[DFT-r2SCAN] β-Ga₂O₃, Cr replacing Ga (Cr_Ga), on the Ga site with 4 O neighbours at a mean 1.84 Å, net spin 1 μB at charge +2 and 2 μB at charge +1, in a metastable form at charge +1 (remark: this method missed its lab check): ε(2+/1+) − Ev = 0.66 eV, Ec − ε(2+/1+) = 2.36 eV
[PBEsol ΔSCF on r2SCAN+rVV10 geometries] bare Cu(111), C atom (bonded to 3 H and C) of intact adsorbed acetic acid, coverage 1.14 per nm² (remark: not checked against measurements; the hole is probably overscreened in this small cell; a charge-transfer final state, so the main line may lie higher): C 1s core-electron binding energy shift (ΔCEBE) from C attached to 3 H and another C in an isolated AcOH molecule, with the adsorbate-free slab's work function added = -0.53 eV
[DFT-r2SCAN] low-density amorphous structure of InGaZnO₄ at 4.75 grams per cubic centimetre, O atom (bonded to 2 In and 2 Zn; 2.53 Å from the defect) at an O vacancy holding two H (charge +2; as one H on metal and a hydroxyl; the missing O was bonded to 2 In and 1 Ga; nearest metals Ga at 1.7 Å, In at 2.0 Å, In at 2.4 Å, Ga at 3.3 Å and Zn at 3.8 Å) (remark: such values missed their lab check; a learned potential made the glass): oxygen-17 quadrupolar coupling C_Q = 3.75 MHz, quadrupolar asymmetry parameter ηQ = 0.43
[DFT-r2SCAN] yttrium and germanium co-doped monoclinic ZrO₂ (P21/c) on 6.25% and 3.12% of cation sites respectively, with 1.56% of O sites vacant for charge compensation, stress-free, one quasi-random Zr29Y2GeO63 cell (remark: not checked against measurements): orientationally averaged ε∞ = 4.72
[r2SCAN+rVV10] polar orthorhombic (Pca21) ZrO2 with Sr on 3.12% of the cation sites and compensating vacancies on 1.56% of the O sites, clamped to the polar phase's (111) plane at -1% biaxial strain, in its own lowest orientation, one quasi-random Zr31SrO63 cell: unit-cell volume per cation site = 33.76 Å^3, half the trace of the in-plane stress tensor (tensile positive) = -3.7 GPa
[harmonic transition-state theory on rev-vdW-DF2] the reaction CH2C* → CH2* + C* on Al-terminated Al3Ti(110) (remark: this method missed its lab check on barriers; the saddle has no imaginary mode on a rigid slab): log10(kf/s⁻¹) at 200 °C = -2.0, log10(kf/s⁻¹) at 300 °C = 0.7, log10(kf/s⁻¹) at 400 °C = 2.6, 300 °C reverse rate constant per site at unit coverages, log10(k/s⁻¹) = 5.6
[CCSD(T)//ωB97X-D3(BJ)] EI fragmentation of gaseous In(CF₃) to In⁺ (In(CF₃) + e⁻ → In⁺ + CF₃ + 2e⁻) (remark: not checked against measurements): thermodynamic threshold (T = 0 K) = 8.22 eV
[DFT-r2SCAN] B-segregated Mo(001)/TiN(001) coincidence interface, one solute atom per 0.79 nm², matched at 8:9 surface cells, rotated by 45°, TiN strained by -0.7% and -0.7% (remark: not checked against measurements; an idealized interface, with no sites tried inside the TiN): interstitial-solute segregation energy to the TiN fracture surface from bulk molybdenum (negative for favorable segregation) = -0.15 eV
[r2SCAN-D4//ωB97X-D3(BJ)] gaseous MoCl5(AsH3)⁻, triplet, anion of: (arsine)pentachloromolybdenum (remark: the singlet is spin-contaminated, so the true gap is probably about twice this): ΔE_elec(singlet − triplet) = 0.37 eV
[HSE06 on r2SCAN+rVV10 geometries] polar o-Hf₀.₅Zr₀.₅O₂ with 3.12% of the cations replaced by Be and 1.56% of the O sites left vacant as compensation, (111) film at +2% biaxial strain, one quasi-random Zr16Hf15BeO63 cell (remark: not checked against measurements): calculated electronic band gap (counting any defect levels) = 5.45 eV
[HSE06 on r2SCAN geometries] amorphous In-Ga-Zn oxide (In:Ga:Zn = 3:1:1), O atom (bonded to 1 Ga and 2 Zn; to 1 In, 1 Ga and 2 Zn without the defect; 3.01 Å from the defect) at an O vacancy (charge 0; the missing O was bonded to 2 In and 1 Zn; nearest metals In at 1.7 Å, Zn at 1.8 Å, In at 1.9 Å, In at 3.3 Å and Zn at 3.3 Å) (remark: such values missed their lab check; a learned potential made the glass; it may ionize in a larger cell; includes a lasting rearrangement of the glass): oxygen-17 quadrupolar coupling C_Q = -3.99 MHz
[transition-state theory on optB88-vdW//r2SCAN+rVV10 (no better than guessing on published processes)] TiN(100) (bare) vs. a-Si₃N₄ (NH₂: 4.3 nm⁻², NH: 4.3 nm⁻²), initial uptake of (2,4-dimethylpentadienyl)(ethylcyclopentadienyl)ruthenium after the inhibitor ethanol (100 Pa; a full layer wherever it stays), precursor at 10 Pa (remark: r2SCAN+rVV10 missed its lab check on sticking probabilities; first steps on ideal surfaces, not a film's selectivity; one patch of a glass that a learned potential made; the limits are for a further step that takes 1 s or no time; the slab has a lower form; this approach missed its lab check on selectivity; uptake on Si3N4 is rough; uptake on TiN(100) is rough): lower bound on log10 of the TiN(100):Si₃N₄ uptake-rate ratio at 150 °C = -67.4, upper limit of log10 of the uptake rate on TiN(100) over that on Si₃N₄ at 150 °C = -59.4
[HSE06-D3(BJ)//r2SCAN+rVV10] methylated a-SiO₂ representing SiOCH, with surface densities of 2.8 nm⁻² for Si-CH₃ and 1.4 nm⁻² for OH, reaction O-H* + Ta(NtBu)(NMe2)3 → O-Ta(NtBu)(NMe2)2* + HNMe2 (Ta(NtBu)(NMe2)3 = (tert-butylimido)tris(dimethylamido)tantalum), 1.45 nm² cell (remark: not checked against measurements; one patch of a glass that a learned potential made; the slab may have a lower form): ΔE, separated reactants → adsorbed products = -2.21 eV, net reaction energy with reactants and products at infinite separation = -1.66 eV, product desorption energy = 0.55 eV
[rev-vdW-DF2] hydroxylated m-HfO₂(001) with 7.6 bridging OH/nm², band of the symmetric Si-C stretch of CH3 bonded to Si (one mode per cell) at the reacting site after the step O-H* + SiMe3(NMe2) → O-SiMe3* + HNMe2, 1.1 nm² cell (remark: not checked against measurements; the product may have lower forms): IIR per cell (E ⊥ surface) = 0.0 km/mol
[HSE06 ΔSCF on r2SCAN geometries] Si₂N₂O [Cmc2₁, orthorhombic], defect pair of Al replacing Si and the N vacancy (Al_Si–V_N), charge 0, atom: Al with 1 O at 1.67 Å and 2 N at 1.78 Å, part of the defect (remark: such values missed their lab check, which had only other elements): Al 2p core-level shift with respect to Al_Si in the -1 charge state = 1.78 eV
[B2GP-PLYP-D3(BJ)//ωB97X-D3(BJ)] gaseous MoSCl, name: chlorosulfidomolybdenum (remark: not checked against measurements; spin-contaminated): vertical IP = 8.63 eV, adiabatic ionisation potential (AIP) = 8.21 eV, first VDE of the corresponding monoanion = 2.22 eV
[r2SCAN+rVV10//rev-vdW-DF2] surface reaction CH₃CH(CH₃)OH_ads → CH₃CH(CH₂)OH_ads + H_ads on Rh(111) with 3.0 × 10¹⁴ cm⁻² of preadsorbed PF₃, 1.01 nm² cell (remark: the same calculation in rev-vdW-DF2 missed its lab check on clean surfaces' barriers; any barrier to entering the layer is left out; the slab's lower magnetic state isn't used): ETS − E(gas-phase reactant) = -0.46 eV
[r2SCAN+rVV10] otherwise adsorbate-free GaN(112̄0) surface, reaction H2(g) + C2H5* → H* + C2H6(g) (exchange with a surface group; the molecule's H atom bonds to the surface group's C atom, and the rest of the molecule stays on the surface) at a surface Ga atom, a neighbouring N bears H, 1.14 nm² cell (remark: not checked against measurements): activation energy from the adsorbed state = 1.56 eV, ΔE‡ measured from the infinitely separated reactants = 1.42 eV, reverse activation energy from the adsorbed products = 1.87 eV, overall barrier height, largest energy difference between any state and a later, higher one, counting desorption = 1.56 eV
[PBEsol on r2SCAN geometries] TaC [Fm-3m], Zn migration by the vacancy mechanism, on C's site, paired with a vacancy of C (remark: not checked against measurements): binding energy of the solute–vacancy pair (positive values mean binding) = 0.04 eV
[r2SCAN on r2SCAN+rVV10 geometries] amorphous SiO2 with one OH group to six Si (modelled as Si36O75H6), reaction Si-O + HCl → Si-Cl + H-O of one molecule with one Si-O bond, lowest found in a search over such bonds (remark: barely checked against measurements; the glass is a bond-switching model; probably about 0.2 eV too low, to judge by coupled cluster on molecules; a higher saddle may lie on the way): ETS (vs. free gas + empty glass) = 0.89 eV
[PBE0-D3(BJ)//ωB97X-D3(BJ)] gas-phase dissociation La(vinyl)Cl2 → La(vinyl)Cl + Cl (remark: not checked against measurements): bond dissociation energy at 0 K = 5.30 eV
[B3LYP-D4/C-PCM with no outer waters] [Zn(CN)(H₂O)₅]⁺ in aqueous solution, octahedral, singlet, ligand bound by 1 C; ligand, in any protonation state: cyanide: highest vibrational wavenumber in the harmonic approximation = 3831 cm-1
[RPBE//rev-vdW-DF2] Ni/Si-terminated NiSi(111) with adsorbed CH₃CNCH₂ (remark: the same calculation in rev-vdW-DF2 missed its lab check): E_form (ref. CH₄(g), NH₃(g), H₂(g)) = 3.96 eV
[HSE06 (partly with r2SCAN force constants) + T-matrix] cubic AlP, Sb replacing Al (Sb_Al), neutral (remark: not checked against measurements; from a small supercell, whose images affect the defect strongly; rough, as an atom is too loosely held to be harmonic; the force constants are rough): resonance frequency for phonon scattering = 1.3 THz